Computed values

We ran r²SCAN on TiPd12Sn3 (space group P4/mmm, #123) and found that its Ti 3d contribution to N(E_F) in states per eV per Ti atom is 0.52, its Pd 4d contribution to N(E_F) in states per eV per Pd atom is 0.12, its Sn 5s contribution to N(E_F) in states per eV per Sn atom is 0.045 and its Sn 5p contribution to N(E_F) in states per eV per Sn atom is 0.30.
We ran r²SCAN+rVV10 on SrCoGe (space group P4/nmm, #129) and found that its Sr 4d contribution to N(E_F) in states per eV per Sr atom is 0.54, its Co 3d contribution to N(E_F) in states per eV per Co atom is 0.59, its Ge 4s contribution to N(E_F) in states per eV per Ge atom is 0.044 and its Ge 4p contribution to N(E_F) in states per eV per Ge atom is 0.29.